DFT results

DD-RSH-CAM predicts that a chlorine atom occupying an arsenic lattice site in ordered AlSb₀.₇₅As₀.₂₅ (space group P4̄3m, cubic) (chemically ordered alloy) has a closest chlorine–aluminum distance, charge state 0 of 2.38 Å and a Cl displacement from the ideal lattice site, charge state 0 of 1.13 Å.